Computed values

r2SCAN meta-GGA gives NaTlCO3 (space group C2/m) an ε∞ of 3.72.
HSE06 hybrid DFT gives Ba5SrC12O12N12 (space group R3) a calculated band gap Eg of 5.99 eV.
r2SCAN+rVV10 predicts that Ca2HgO2Cl2 (space group C2/m) has a calculated Eg^dir of 4.06 eV.
a calculation of effective masses (r2SCAN on HSE06's structure, without spin-orbit coupling) gives Cs2MgSnH6 (space group Fm-3m) a mean hole effective mass mh* of 0.46 mₑ, a conduction-band density of states effective mass of 0.88 mₑ, a smallest principal value of the conduction-band effective mass tensor of 0.35 mₑ, a heaviest principal electron mass of 0.35 mₑ, an interband spacing to the next-higher band at the electron band edge of 2.94 eV and a density of states effective mass of holes mdh of 2.73 mₑ.
r2SCAN meta-GGA gives ReTc3 (space group P63/mmc) a net magnetization of 0.00 Bohr magnetons per atom.
r2SCAN meta-GGA gives BiCl (space group C2/m) a theoretical density of 6.11 g/cc, an energy above the convex hull of competing phases of 25 meV per atom and an E_coh of 2.53 eV/atom.
r2SCAN meta-GGA gives RbSrIrH6 (space group F-43m) a cell volume per atom of 13.8 Å³ per atom.
r2SCAN meta-GGA predicts that BaPbBr3Cl (space group P21/m) has a formation energy of -1.90 eV/atom.
PBEsol, from the Fermi surface predicts that Sc3Ru (space group I-42m) has a mean plasma frequency of 1.44 eV.
r2SCAN, harmonic gives NaGaO2 (space group I-42d) a r2SCAN wavenumber of the lowest Γ-point optical phonon (negative when imaginary) of 144 cm⁻¹, a frequency of the top phonon branch at Γ at the r2SCAN level, ignoring LO-TO splitting of 738 cm⁻¹, a r2SCAN minimum phonon frequency ω_min over cell-doubling modes (< 0 if imaginary) of 59 cm⁻¹, a most negative vibrational frequency with the r2SCAN meta-GGA (0 if all frequencies are real) of 0 cm⁻¹, an ω_max (r2SCAN) of 756 cm⁻¹ and a mean vibrational frequency from the r²SCAN functional of 336 cm⁻¹.
r2SCAN meta-GGA predicts that RbIrO3 (space group Cmcm) has a formation energy of -1.16 eV/atom.
HSE06+D3 gives Hf5Se2S13 (space group P21/m) a cell volume per atom of 19.8 Å³ per atom.